First-principles data

With r2SCAN, we obtain for a neutral vacant Y site (Va_{Y}) (site 2 of 2) in YNiB4 [I4/mmm, No. 139] (24-atom cell, from the pure elements) a formation energy E_f of 5.16 eV. Calculations on the (1 1 0) surface plane of ordered Sr0.5Ca1.5Zn [P4mm, No. 99] (10.5 Å film) with HSE06 yield a workfunction of 2.91 eV. Calculations on a neutral S-on-W antisite (next to 6 Se) in W3MoS2Se6 [Cm] (24-atom cell) with LDA yield a highest spin moment of any atom of 0.000 μB. Calculations on Hf2Ta3V2C7 [R3m, No. 160] with HSE12s yield a DOS within ~0.4 eV of EF of 0.257 states/eV per atom. With r2SCAN, we obtain for InGa4AlSb6 [P2, No. 3] a calculated largest energy gap near the Fermi level of 0.481 eV and a calculated electronic gap between occupied and empty levels of 0.481 eV. With LDA, we obtain for the neutral Cl self-interstitial (Cl_{i}) in K3YCl6 [R-3, No. 148] (30-atom cell, from the pure elements) (remark: doubtful: it includes the strain energy of another functional's geometry) a formation energy E_f of 0.37 eV. With LDA, we obtain for a sheet of NbMoS3Se (remark: doubtful) a workfunction of 6.05 eV. Calculations on a F atom occupying an O lattice site (F_{O}) (site 1 of 2) in Ba3MoO6 [R-3, No. 148] (1 in 24) with HSE06 yield a lattice parameter a of 10.28 Å, a c-axis length of 12.04 Å, an average distance from the impurity site to its closest neighbour of 2.491 Å and a change in average atomic volume of 0.791 %. With r2SCAN+SOC, we obtain for LaCuGa [P31m, No. 157] a DOS within ~0.4 eV of EF of 0.539 states/eV per atom. With PBEsol, we obtain for Fr3Cu2AgSb2 [C2/m, No. 12] a ΔHf of -0.16 eV/atom. Calculations on BaSrPt [P3m1] with PBEsol yield an average volume per atom of 40.1 Å^3/atom. Calculations on Ta2TiCr3P3 [Amm2, No. 38] with PBEsol yield a DOS within ~0.4 eV of EF of 0.595 states/eV per atom, a GH of 142.1 GPa, a polycrystalline Young's modulus (Hill) of 358.7 GPa, a maximum phonon frequency at Γ (simulation cell) of 454.9 cm-1, an energy of mixing ΔE_mix (reference states: TaCrP and TiCrP, both in space group P-62m) of -19.60 meV per atom and a ν (Hill average) of 0.262. With HSE06, we obtain for a C atom occupying a N lattice site (C_{N}) (site 4 of 6) in AlB2N3 [Pm, No. 6] (1 in 36) (remark: doubtful: it includes the strain energy of another functional's geometry) a substitutional energy of 3.73 eV. With optB88-vdW, we obtain for an atomically thin sheet of MnPt3O8 [R-3m, No. 166] (1 layer) (remark: not the ground state; doubtful: it includes the strain energy of another functional's geometry) a ΔHf of -0.89 eV/atom. With PBEsol, we obtain for Ag2CuAl4 [Imm2, No. 44] an average volume per atom of 15.4 Å^3/atom. Calculations on the (11-20) surface plane of Pb3Sn2STe4 [R3m, No. 160] (4.4 Å film) with r2SCAN yield a specific surface energy of 0.18 J m-2. Calculations on the (11-20) surface plane of FeIr2Pd [R3m, No. 160] (6.7 Å film) with PBEsol yield a net spin moment of 0.68 μ_B/atom. With PBEsol, we obtain for a neutral vacant Te site (Va_{Te}) in Pt2AgTe3 [P-3m1, No. 164] (36-atom cell, from the pure elements) a formation energy E_f of 2.58 eV. With r2SCAN, we obtain for a Mo atom occupying a W lattice site (Mo_{W}) in VWGeSi3 [Amm2, No. 38] (1 in 6) a lattice parameter a of 4.521 Å, a lattice constant b of 4.536 Å, a c-axis length of 7.884 Å, an average of the 10 shortest interatomic distances from the doping site of 2.613 Å and a change in average atomic volume of -0.040 %. Calculations on the (0 1 0) surface plane of Pt3SSe3Te2 [Cm, No. 8] (3.9 Å film) with PET-OMAD-S (machine-learned potential) yield a specific surface energy of 0.55 J m-2. Calculations on a neutral La-on-Ga antisite (La_{Ga}) in rhombohedral LaGaO3 (30-atom cell, from the pure elements) with PET-OMat-S (machine-learned potential) yield a formation energy E_f of -0.73 eV. Calculations on the (1 0 0) surface plane of ordered In0.2Ga0.2Al0.6P [Imm2, No. 44] (7.8 Å film) with r2SCAN+D4 yield a specific surface energy of 1.04 J m-2. With PBEsol, we obtain for In2Sn5 [Immm, No. 71] an average volume per atom of 26.7 Å^3/atom. With vdW-DF-cx, we obtain for ordered Ba0.5Sr0.5TlI3 [R3, No. 146] (remark: doubtful: it includes the strain energy of another functional's geometry) a ΔHf of -1.54 eV/atom. With r2SCAN, we obtain for the (001) surface of MgFeF4 [C2/c] (5.3 Å film) a highest spin moment of any atom of 3.604 μB. Calculations on the (1 0 0) surface plane of SnGeSi4 [I-4m2, No. 119] (4.0 Å film, hydrogen-capped) with PBEsol yield an electron affinity (EA) of 3.26 eV. With PBEsol, we obtain for Fe2CoPd [P4/mmm] a single-crystal elastic constant C13 of 177.8 GPa, a single-crystal elastic constant C33 of 276.1 GPa, a single-crystal elastic constant C44 of 124.0 GPa, a highest spin moment of any atom of 3.014 μB and a ν (Hill average) of 0.311. With WC, we obtain for a Bi atom occupying a Mg lattice site (Bi_{Mg}) (site 2 of 2) in Mg2ZnS3 [Cc, No. 9] (1 in 12) a net spin magnetization integrated over the cell of 1 μB and a highest spin moment of any atom of 0.239 μB. With PBEsol, we obtain for NiAu2In [P4/mmm, No. 123] a DOS within ~0.4 eV of EF of 0.470 states/eV per atom. Calculations on a neutral vacant Ga site (Va_{Ga}) (site 2 of 3) in ordered In0.375Ga0.625P [Amm2, No. 38] (32-atom cell, from the pure elements) with r2SCAN+D4 yield a formation energy E_f of 4.67 eV. Calculations on the (1 0 0) surface plane of ordered PbS0.75Se0.25 [Pmmn, No. 59] (8.4 Å film) with WC yield a valence band maximum below the vacuum level of 4.43 eV. Calculations on a Te atom occupying an As lattice site (Te_{As}) (site 2 of 4) in In6NPAs4 [Pm, No. 6] (1 in 8) with HSE06 yield a substitutional energy of 0.11 eV.